crystal	space group	system	theory	WF [eV]
ZrW4Zn	P4/nmm	(001) surface	r2SCAN meta-GGA	3.89